WC gives ScHfSi [No. 194] (remark: without LO-TO splitting) a maximum zone-center phonon frequency (no LO-TO splitting) of 340 cm⁻¹.
PBE+U gives Ba<sub>5</sub>Nb<sub>2</sub>V<sub>2</sub>O<sub>15</sub> [No. 164] a net magnetization of 0.0 μB/atom.
DFT (PBEsol) predicts that L12 CuNi<sub>3</sub> has a highest spin moment of any atom of 0.487 μB, a VRH Poisson's ratio of 0.311, a polycrystalline P-wave velocity of 5.950 km/s, an aggregate shear-wave velocity V<sub>S</sub> of 3.116 km/s and a Debye temperature (elastic) of 472.6 K.
DFT (PBEsol) gives V2CN [P-3m1] (+1% uniaxial strain along [0001]) a unit cell dimension a of 2.768 Å, a c lattice constant of 10.59 Å, a crystallographic density D<sub>x</sub> of 6.046 g/cc, an average nearest-neighbor distance of 2.072 Å, a shortest bond length from V to its first coordination sphere of 2.064 Å and a maximum distance from V to its first-shell neighbors of 2.083 Å.
SCAN predicts that vacancy-ordered double perovskite Cs2PtCl6 (+1% uniaxial strain along [111]) has a directionally averaged hole effective mass (harmonic mean) of 3.535 m_0, a strain energy E<sub>s</sub> of 0.131 meV per atom and a uniaxial stress (tension positive) of 0.257 GPa.
SevenNet-l3i5 (machine-learned potential) predicts that Co<sub>4</sub>AlGe [No. 187] has an atomic volume of 12 Å³/atom.
DFT (PBE) gives Na<sub>2</sub>PtO<sub>2</sub> [No. 71] (+1% uniaxial strain along [001]) an ε(0) of 9.
SCAN gives Ti<sub>3</sub>Co<sub>3</sub>GeSi<sub>2</sub> [No. 189] (+2% uniaxial strain along [1-100]) a net magnetization of 0.2 μB/atom.
DFT (r2SCAN) predicts that GeC [No. 156] has a Debye temperature (elastic) of 753.5 K.
PBEsol+D3(BJ) predicts that Cd<sub>3</sub>S<sub>2</sub>Se [No. 8] (remark: doubtful: it includes the strain energy of another functional's geometry) has a formation energy of -0.6 eV atom⁻¹.
PET-MAD-S 1.6 (machine-learned potential) predicts that Cs<sub>4</sub>BaBr<sub>6</sub> [No. 167] (+3.6% uniaxial strain along [11-20], other dimensions held) has a strain energy E<sub>s</sub> of 2.406 meV per atom and a uniaxial stress (tension positive) of 0.472 GPa.
DFT (PBEsol) predicts that TaVGe2Si2 [Cm] has an atomic volume of 14 Å³/atom.